Computed values

At the r2SCAN on r2SCAN+rVV10 geometries level, a surface W atom (bonded to 10 W, and to Cl and Al of the adsorbate; 0.1 Å above the adsorbate-free surface's top heavy atom; one of 2 alike) beside intact adsorbed AlCl3 on bare W(110) surface (θ = 0.88 nm⁻²) (remark: at best metastable, as a reacted form is lower) shows a Bader charge of W (ground state) of 0.14 e and a Bader charge of W (with the core hole, counting its charge) of -0.45 e.

At the r2SCAN on r2SCAN+rVV10 geometries level, a W atom (in C10H24N3O3W; bonded to 3 N, and to O of the surface) of the adsorbed product of the step O-W(NtBu)2(NMe2)* + O3 → O-W(NtBu)2(NMeCH2-OOOH)* (earlier: W(NtBu)2(NMe2)2 binds at O-H and loses NMe2 as HNMe2) on α-cristobalite SiO2(101) with 4.9 single silanols per nm² (coverage 0.61 per nm²) (remark: the product may have lower forms) shows a Bader charge of W (ground state) of 2.50 e, a Bader charge of W (with the core hole, counting its charge) of 2.26 e and an adsorbate's gain of Bader electrons with the core hole (which overstates the charge transfer) of 0.22.